formula  space group  functional  result
IrNiLaAs2  P4/nmm, no. 129  DFT-r2SCAN  nearest neighbours (Ir–As) 2.45 Å; nearest neighbours (Ni–As) 2.46 Å; nearest neighbours (La–Ni) 3.20 Å
PtV2Ti  Ama2, no. 40  DFT-r2SCAN  nearest neighbours (V–V) 2.42 Å; nearest neighbours (Ti–V) 2.43 Å; nearest neighbours (Ti–Pt) 2.70 Å
perovskite CuRbF3  I4/mcm, no. 140  r2SCAN+U  nearest neighbours (Cu–F) 1.88 Å; nearest neighbours (Rb–F) 2.91 Å
C4H2F2N2O3  P212121  r2SCAN+rVV10  nearest neighbours (H–N) 1.02 Å; nearest neighbours (C–O) 1.21 Å; nearest neighbours (C–F) 1.34 Å
FeCa6N5  P63/mcm, no. 193  DFT-r2SCAN  nearest neighbours (Fe–N) 1.79 Å; nearest neighbours (Ca–N) 2.40 Å
K2GeOS2  C2/m, no. 12  r2SCAN+rVV10  nearest neighbours (Ge–O) 1.84 Å; nearest neighbours (Ge–S) 2.14 Å; nearest neighbours (K–O) 3.05 Å; nearest neighbours (K–S) 3.08 Å
La2MgGa3Al4  P-4m2  DFT-r2SCAN  nearest neighbours (Ga–Al) 2.52 Å; nearest neighbours (Mg–Al) 2.70 Å; nearest neighbours (La–Ga) 3.32 Å
ZnRh3Y2  P63/mmc, no. 194  DFT-r2SCAN  nearest neighbours (Rh–Zn) 2.57 Å; nearest neighbours (Y–Rh) 2.96 Å
PdCuKO2  Imma, no. 74  DFT-r2SCAN  nearest neighbours (Cu–O) 1.80 Å; nearest neighbours (Pd–O) 2.04 Å; nearest neighbours (K–O) 2.54 Å
Zr5AuSb3  P63/mcm  DFT-r2SCAN  nearest neighbours (Zr–Au) 2.82 Å; nearest neighbours (Zr–Zr) 2.94 Å; nearest neighbours (Zr–Sb) 2.97 Å
GaIn12Mg7  R-3, no. 148  DFT-r2SCAN  nearest neighbours (Mg–In) 2.94 Å; nearest neighbours (Mg–Ga) 2.96 Å
Sn4Cu2TiZr  P4mm, no. 99  DFT-r2SCAN  nearest neighbours (Cu–Sn) 2.60 Å; nearest neighbours (Sn–Sn) 2.92 Å; nearest neighbours (Ti–Sn) 2.98 Å; nearest neighbours (Zr–Sn) 3.01 Å
Zr2Pd2InBi  I-42d  DFT-r2SCAN  nearest neighbours (Zr–Pd) 2.73 Å; nearest neighbours (Pd–In) 2.77 Å; nearest neighbours (Pd–Bi) 2.79 Å
Co3Sn4  R-3m  DFT-r2SCAN  nearest neighbours (Co–Co) 2.36 Å; nearest neighbours (Co–Sn) 2.63 Å
InIrLa4  F-43m, no. 216  DFT-r2SCAN  nearest neighbours (La–Ir) 2.94 Å; nearest neighbours (In–In) 3.24 Å; nearest neighbours (La–In) 3.46 Å
Ga4RuNi2Y  R-3m, no. 166  DFT-r2SCAN  nearest neighbours (Ni–Ga) 2.46 Å; nearest neighbours (Ru–Ga) 2.53 Å; nearest neighbours (Y–Ga) 2.97 Å